DFT results

When a Zr_Y center in Mg5La2Y (space group C2/m, no. 12) (1-in-4 replacement) is calculated with DFT-HSE06, the substitution energy is 0.9 eV.
When a (11-20)-oriented FrK2H3 surface (space group P-3m1, no. 164) (8.3 Å thick film) is calculated with MS1, the surface energy σ is 0.2 J/m^2.
When a Mn_Hg center in HgTe (space group P3_221, no. 154) (1-in-12 replacement) is calculated with DFT-HSE06, the calculated widest DOS gap near the Fermi level E_F is 1.243 eV, the calculated electronic gap between occupied and empty levels is 1.243 eV, the net spin magnetic moment per cell is 5 μ_B and the largest single-site spin moment (m_max) is 4.646 μ_B. Experimentally, undoped HgTe (F-43m) has a band gap of 0.0 eV (300 K).
When CsCl-type TiRu is calculated with HSE03, the average DOS within approximately ±0.4 eV of the Fermi level is 0.185 states/eV per atom.
We ran HISS on Ta substituting for Ti in 1T-TiTe2 (space group P-3m1) (1 in 9) and found that its average DOS within approximately ±0.4 eV of the Fermi level is 0.265 states/eV per atom.
We ran GAM on a two-dimensional (2D) nanosheet of InGaSe3 (space group P2_1/m, no. 11) (1-layer) (remark: doubtful) and found that its VBM depth below vacuum is 5.7 eV.
We ran DFT-r2SCAN on a neutral Cr-on-Ti antisite (site 3 of 4) in WTi8CrC10 (space group C2/m) (40-atom cell) and found that its average displacement of first-nearest-neighbor atoms away from the defect site is -0.019 Å and its maximum host-atom displacement Δr_max is 0.040 Å.
We ran DFT-PBEsol on a Sb_Mg center in Cs3MgH5 (space group I4/mcm, no. 140) (1-in-4 replacement) and found that its calculated widest DOS gap near the Fermi level E_F is 1.014 eV and its calculated electronic gap between occupied and empty levels is 0.217 eV.